an adlayer of Al(CH3) on Rh(111), 1.01 nm² cell
functional: RPBE//rev-vdW-DF2
remark: not checked against measurements
average formation energy per adsorbate with respect to solid Al, CH₄ gas and H₂ gas, 1.0 adsorbates/nm²: -0.91 eV
average formation energy per adsorbate with respect to solid Al, CH₄ gas and H₂ gas, 4.0 adsorbates/nm²: -0.98 eV
average formation energy per adsorbate with respect to solid Al, CH₄ gas and H₂ gas, 6.0 adsorbates/nm²: -0.94 eV
average formation energy per adsorbate with respect to solid Al, CH₄ gas and H₂ gas, 7.0 adsorbates/nm²: -0.91 eV
average formation energy per adsorbate with respect to solid Al, CH₄ gas and H₂ gas, 7.9 adsorbates/nm²: -0.81 eV
average formation energy per adsorbate with respect to solid Al, CH₄ gas and H₂ gas, 8.9 adsorbates/nm²: -0.68 eV

ZnInGaO4 in R3m, Rh on Zn's site
functional: r²SCAN
minimum Rh–O interatomic distance in charge state 0: 2.09 angstrom
rhodium displacement from the lattice site in the 0 charge state: 0.30 angstrom

bare copper(111), reaction MeSH → CH3S* + H* (by C-H scission; MeSH = methanethiol), surface cell area 0.88 nm²
functional: r²SCAN+rVV10
QTAIM charge of the reacting C atom at the transition state: -0.28 e
QTAIM charge of the reacting H atom at the transition state: -0.11 e

aqueous [Ti(C₂H₄NO₂)(OH)₃(H₂O)] complex, distorted octahedral, singlet, ligand bound by 1 amine N and 1 carboxyl O; ligand, in any protonation state: glycinate
functional: ωB97M-V/SMD//B3LYP-D4 with no outer waters
Ti–O(carboxyl) Wiberg bond index: 0.48
Wiberg bond order of the Ti–N(amine) bond: 0.34
smallest Ti–O(hydroxide) Wiberg bond index (WBI): 0.93
WBI_max(Ti–OH): 0.98
Ti–O(H2O) WBI: 0.22

two-atom system of uncharged Be and S in free space, most stable electronic state found, E = 0 for the dissociated atoms
functional: scalar-relativistic MP2
remark: not checked against measurements; less sure, as one determinant describes the pair poorly
interaction energy at a separation of 0.07 Å: 8350.9 eV

Mo (molybdenum) in Im3̄m, diffusion of interstitial argon
functional: RPBE + harmonic transition-state theory on rescaled r²SCAN geometries and vibrations
remark: not checked against measurements; most of the impurity would be trapped at vacancies, so a measured diffusivity would be lower
log₁₀[D(100 °C)/(m² s⁻¹)]: -9.5
log₁₀[D(400 °C)/(m² s⁻¹)]: -8.5
log₁₀[D(800 °C)/(m² s⁻¹)]: -8.0
diffusion activation energy Q (from the slope of the Arrhenius plot at 400 °C): 0.17 eV
log₁₀[D₀/(m² s⁻¹)] at 400 °C: -7.2

1T-ZrS₂ monolayer, free-standing, with one top-side S point vacancy and one Pt atom
functional: r²SCAN+rVV10
remark: not checked against measurements
top-to-bottom penetration barrier (Eb) from the as-landed adsorbed state: 2.57 eV
crossing barrier from the lower face to the upper face, with the landed adatom as initial state: 1.07 eV

the gas-phase dissociative ionization e⁻ + SO2F → SO2⁺ + F + 2 e⁻
functional: CCSD(T)//ωB97X-D3(BJ)
remark: not checked against measurements
0 K thermochemical limit for the reaction: 14.01 eV

gas-phase dissociative ionization e⁻ + Hf(NMe2)(OH)3 → Hf(NMe2)(OH)2⁺ + OH + 2 e⁻
functional: r²SCAN-D4//ωB97X-D3(BJ)
remark: not checked against measurements
0 K thermochemical limit for the reaction: 11.48 eV

perovskite LaAlO3, (001) film at -1% biaxial strain, space group I4/mcm, pseudocubic axes a ≤ b
functional: PBEsol on r²SCAN+rVV10 geometries
remark: this method missed its lab check
a-axis high-frequency permittivity ε∞: 4.77
relative permittivity at optical frequencies for E ∥ b: 4.77
electronic (ion-clamped) permittivity along c: 4.89

clean (110) surface of NiAl, surface Al atom (bonded to 6 Ni and 4 Al, and to O of the adsorbate; level with the adsorbate-free surface's top heavy atom; one of 2 alike) beside reacted N2O (split into N2 (on Ni) and O (on Al and Ni)), surface coverage 1.08 nm⁻²
functional: r²SCAN ΔSCF on r²SCAN+rVV10 geometries
remark: its lab check passed, but had no case like this; its calibration, in a metal, may not carry over; other products may be lower
Al 2p3/2 binding energy (referenced to the Fermi level, calibrated to one measured line): 72.78 eV

monoclinic HfO2 in P21/c, interstitial Rh, net spin 1 μB at charge +2 and 0 μB at charge +1
functional: r²SCAN
remark: such barriers missed their lab check, and real ones can be far lower
classical barrier for electron capture at charge state +2 (configuration-coordinate diagram): 1.14 eV
Marcus barrier for conduction-band electron capture by the +2 charge state: 1.31 eV